An O atom (bonded to 2 In and 1 Zn; 3.02 Å from the defect) at an O vacancy holding one H (charge -1; as H on metal; the missing O was bonded to 1 In, 1 Ga and 2 Zn; nearest metals Ga at 1.9 Å, Zn at 2.0 Å, In at 2.2 Å, Zn at 2.7 Å and Ga at 3.5 Å) in a-InGaZnO4 at a low density of 5.53 g/cm³ was studied in r²SCAN (remark: such values missed their lab check; a learned potential made the glass; it may ionize in a larger cell; metals trap two of the electrons, and in HSE06 such forms are almost never as stable as charge +1), where its ¹⁷O QCC (C_Q) equals 4.41 MHz and its quadrupolar asymmetry parameter ηQ equals 0.63.